DFT results

When the (Mn_Ga + N_i) complex in gallium mononitride (charge 0, spin 5/2, about C1 symmetry, nucleus: Mn with 5 N at 1.89 to 2.07 Å, part of the defect and with the most spin) is calculated with DD-PBE0 on HSE06 geometries (remark: transition-metal guests' couplings missed their lab check; a state with opposed spins is lower; not HSE06's ground state; the orbital term is left out, and may be large), the A_iso(⁵⁵Mn) is -86.0 MHz and the dipolar part T of the ⁵⁵Mn hyperfine interaction (A∥ = a_iso + 2T) is -18.3 MHz. We ran DD-PBE0 on HSE06 geometries on Mn on Hf's site in HfZrO4 (Pc) (polar orthorhombic phase, Hf and Zr in alternate (001) planes, charge -2, spin 5/2, about C1 symmetry, nucleus: Mn with 6 O at 2.09 to 2.34 Å, part of the defect and with the most spin) (remark: transition-metal guests' couplings missed their lab check; the orbital term is left out, and may be large) and found that its A_iso(⁵⁵Mn) is -158 MHz and its dipolar part T of the ⁵⁵Mn hyperfine interaction (A∥ = a_iso + 2T) is 0.91 MHz. When a Mn_La center in hexagonal lanthanum sesquioxide (charge +2, spin 1, about C3v symmetry, nucleus: Mn with 4 O at 1.68 to 1.73 Å, part of the defect and with the most spin) is calculated with r2SCAN on HSE06 geometries (remark: transition-metal guests' couplings missed their lab check; the orbital term is left out, and may be large), the A_iso(⁵⁵Mn) is -89.4 MHz and the dipolar part T of the ⁵⁵Mn hyperfine interaction (A∥ = a_iso + 2T) is 43.4 MHz. We ran PBEsol on HSE06 geometries on a Mn_Si center in sinoite (disilicon dinitride oxide) (charge +1, spin 1, about C1 symmetry, nucleus: Mn with 1 O at 1.68 Å and 3 N at 1.75 to 1.76 Å, part of the defect and with the most spin) (remark: transition-metal guests' couplings missed their lab check; the orbital term is left out, and may be large) and found that its A_iso(⁵⁵Mn) is -87.4 MHz and its dipolar part T of the ⁵⁵Mn hyperfine interaction (A∥ = a_iso + 2T) is -29.6 MHz. When Mn on Al's site in α-Al2O3 (R-3c) (charge 0, spin 2, about C1 symmetry, nucleus: Mn with 6 O at 1.88 to 2.08 Å, part of the defect and with the most spin) is calculated with HSE06 (remark: transition-metal guests' couplings missed their lab check; the orbital term is left out, and may be large), the A_iso(⁵⁵Mn) is -144 MHz and the dipolar part T of the ⁵⁵Mn hyperfine interaction (A∥ = a_iso + 2T) is -34.4 MHz. We ran HSE06 on the (Au_Si + Mn_i) complex in elemental silicon (charge -1, spin 5/2, about C3v symmetry, nucleus: Mn with 9 Si at 2.50 to 2.76 Å and 1 Au at 2.52 Å, part of the defect and with the most spin) (remark: transition-metal guests' couplings missed their lab check; sensitive to the k-mesh; rough, as it's sensitive to the k-mesh; the orbital term is left out, and may be large) and found that its A_iso(⁵⁵Mn) is -43.4 MHz and its dipolar part T of the ⁵⁵Mn hyperfine interaction (A∥ = a_iso + 2T) is -0.81 MHz. When a Mn_Ga center in gallium monoarsenide (charge 0, spin 2, about C3v symmetry, nucleus: Mn with 4 As at 2.50 to 2.52 Å, part of the defect and with the most spin) is calculated with PBEsol on HSE06 geometries (remark: transition-metal guests' couplings missed their lab check; the orbital term is left out, and may be large), the A_iso(⁵⁵Mn) is -52.2 MHz and the dipolar part T of the ⁵⁵Mn hyperfine interaction (A∥ = a_iso + 2T) is -5.92 MHz. We ran r2SCAN on HSE06 geometries on a Mn_Si center in zinc-blende GeSi (an ordered alloy, charge -2, spin 5/2, about Td symmetry, nucleus: Mn with 4 Ge at 2.46 Å, part of the defect and with the most spin) (remark: transition-metal guests' couplings missed their lab check; a mean over unlike nuclei or directions; the orbital term is left out, and may be large) and found that its A_iso(⁵⁵Mn) is 0.28 MHz and its dipolar part T of the ⁵⁵Mn hyperfine interaction (A∥ = a_iso + 2T) is 0.00 MHz. We ran r2SCAN on HSE06 geometries on a Mn_Ge center in tetragonal germanium(IV) oxide (charge 0, spin 3/2, about D2h symmetry, nucleus: Mn with 6 O at 1.88 to 1.91 Å, part of the defect and with the most spin) (remark: transition-metal guests' couplings missed their lab check; the orbital term is left out, and may be large) and found that its A_iso(⁵⁵Mn) is -108 MHz and its dipolar part T of the ⁵⁵Mn hyperfine interaction (A∥ = a_iso + 2T) is 4.87 MHz. When a Mn_B center in boron nitride (F-43m) (charge 0, spin 2, about D2d symmetry, nucleus: Mn with 4 N at 1.81 to 1.82 Å, part of the defect and with the most spin) is calculated with HSE06 (remark: transition-metal guests' couplings missed their lab check; the ground state is unsure; the orbital term is left out, and may be large), the A_iso(⁵⁵Mn) is -75.0 MHz and the dipolar part T of the ⁵⁵Mn hyperfine interaction (A∥ = a_iso + 2T) is 10.8 MHz.